Calculated properties

| Formula | Space group | System | Method | Remark | Result |
|---|---|---|---|---|---|
| orthorhombic Ge4 Pd9 Rb3 Si2 | Imma | - | r²SCAN | - | B<sub>0</sub> 92 GPa |
| FeSi-type PtGa | - | hydrogen interstitial | r²SCAN | - | binding energy of a single interstitial H atom -1.06 eV; volume occupied by a single inserted H atom 4.3 Å3; difference in total cell magnetic moment (with minus without one interstitial H atom) 0.00 μB |
| MnP2 | Pnnm | - | r²SCAN | - | calculated band gap 0.00 eV |
| tetragonal Be7 Cu16 Si7 Sn1 Sr1 Te32 | P-42m | - | HSEsol | - | crystallographic density D<sub>x</sub> 5.69 g/cm^3 |
| trigonal I8 Mg5 Se3 Sn2 | P-3m1 | - | r²SCAN+rVV10 | - | B<sub>0</sub> 23 GPa |
| CaAuC4 | P6/mmm | - | r²SCAN | - | net magnetic moment μ 0.00 μ_B/atom |
| tetragonal Be2 Cu1 Ga1 Se4(110) surface | I-4 | - | r²SCAN | - | γ<sub>surf</sub> 0.88 J/m2 |
| Ni2PtGa3 | P6/mmm | (0001) surface, no spin | r²SCAN | - | γ<sub>surf</sub> 1.41 J/m2 |
| GdIn12Al3F24 | Fmmm | (011) surface | r²SCAN | perhaps lowered by a distortion | γ<sub>surf</sub> 0.03 J/m2 |
| tetragonal Ac2 Ga1 O6 V1 | I4/m | - | HSE06 | - | calculated band gap 2.90 eV |
| pyrochlore Y2Hf2O7 | Fd-3m | O vacancy | r²SCAN, against HSE06's band edges | - | E<sub>C</sub> − E<sub>D</sub> of the O vacancy 1.14 eV; deepest defect level measured from the nearest band edge 1.30 eV |
| Ta4WC4 | Pnma | - | r²SCAN | - | modulus of rigidity (G) 190 GPa; modulus of elasticity in tension 476 GPa |